Simulation summary

crystal	space group	case	theory	result
rock-salt TiN	Fm-3m	+1% uniaxial strain along [110], other dimensions held	PBE	mean density of states in a window of roughly ±0.2 eV centred on EF 0.435 states/eV per atom; mean Fermi speed 6.868 10⁵ m/s; E_strain 1.346 meV atom⁻¹; applied uniaxial stress (σ > 0 for tension) 5.023 GPa
IrAuRuAl	Pmmm	under 9 GPa	rSCAN	mean density of states in a window of roughly ±0.2 eV centred on EF 0.711 states/eV per atom; mean Fermi speed 4.413 10⁵ m/s
NiLi	Pm-3m	-	PBE	mean density of states in a window of roughly ±0.2 eV centred on EF 0.856 states/eV per atom; mean Fermi speed 3.493 10⁵ m/s
TiTaNi3Al3	R3m	-	PBEsol	mean density of states in a window of roughly ±0.2 eV centred on EF 0.325 states/eV per atom